Compound & Theory & Remark & Transition-state Ru–C bond length for the bond being broken [Å] & C-O bond length in the transition state (forming bond) [Å] & Absolute value of the transition-state imaginary frequency, frozen slab [1/cm] & Bader charge on the adsorbate in the transition state (net) [e] & Zero-point vibrational energy correction to the forward reaction barrier [eV] \\
\hline
the reaction Ru(C2H5)Cp(CO)2* + O* → Ru(C2H5)Cp(CO)* + CO2* on Ru(10-15) & rev-vdW-DF2 & a lower path, on which other bonds change too, may exist; a much lower path may exist & 2.88 & 1.81 & 410 & -1.40 & 0.02 \\